AlOs3Ti2 [P-3m1]; r²SCAN; shear elastic modulus 124 GPa; modulus of elasticity 321 GPa
Ce7O24Pa2Pt2Y2 [Cm]; r²SCAN; shear elastic modulus 76 GPa; modulus of elasticity 201 GPa
AgCsNaSb [P-3m1]; r²SCAN+rVV10; shear elastic modulus 14 GPa; modulus of elasticity 33 GPa
AlCrO6Sb [P4_2nm]; r²SCAN+U; shear elastic modulus 111 GPa; modulus of elasticity 288 GPa
Bi2MnY [P6_3/mmc]; r²SCAN; shear elastic modulus 31 GPa; modulus of elasticity 78 GPa
Al4N5Y [R3m]; r²SCAN; shear elastic modulus 108 GPa; modulus of elasticity 270 GPa
Ba3BrNbO6Sc [P4/nmm]; r²SCAN+rVV10; shear elastic modulus 49 GPa; modulus of elasticity 123 GPa
Hf8N [P2/m]; r²SCAN; shear elastic modulus 72 GPa; modulus of elasticity 182 GPa
Li2TiS3 [C2/m]; r²SCAN+rVV10; shear elastic modulus 39 GPa; modulus of elasticity 96 GPa
Co2Er4INiSi3 [P-6m2]; r²SCAN; shear elastic modulus 30 GPa; modulus of elasticity 81 GPa
LiCuNiMn3O8 [P213]; r²SCAN+U; shear elastic modulus 70 GPa; modulus of elasticity 182 GPa
Hf2O6Pb [Pbcn]; r²SCAN; shear elastic modulus 69 GPa; modulus of elasticity 182 GPa
BrC2Sc2Ta [P6_3/mmc]; r²SCAN; shear elastic modulus 90 GPa; modulus of elasticity 221 GPa
chalcopyrite GeMgP2; r²SCAN+rVV10; shear elastic modulus 34 GPa; modulus of elasticity 89 GPa
ordered GaSb0.5As0.5 [I-42d]; r²SCAN+rVV10; shear elastic modulus 41 GPa; modulus of elasticity 101 GPa
KP4Pa3 [R-3m]; r²SCAN; shear elastic modulus 38 GPa; modulus of elasticity 98 GPa
Mn4Ni7Si6 [Im-3m]; r²SCAN; shear elastic modulus 88 GPa; modulus of elasticity 222 GPa
AsORuTb [P4/nmm]; r²SCAN; shear elastic modulus 53 GPa; modulus of elasticity 138 GPa
Th2HSe [P4/nmm]; r²SCAN; shear elastic modulus 35 GPa; modulus of elasticity 92 GPa
NZr2 [I4_1/amd]; r²SCAN+rVV10; shear elastic modulus 94 GPa; modulus of elasticity 238 GPa
KPtSr2YZn3 [Cm]; r²SCAN+rVV10; shear elastic modulus 8 GPa; modulus of elasticity 21 GPa
AlGeTaO6 [Pbcn]; r²SCAN; shear elastic modulus 143 GPa; modulus of elasticity 361 GPa
NaNdS2 [R-3m]; r²SCAN+rVV10; shear elastic modulus 31 GPa; modulus of elasticity 76 GPa
C18Ca3F2 [P3m1]; r²SCAN+rVV10; shear elastic modulus 95 GPa; modulus of elasticity 235 GPa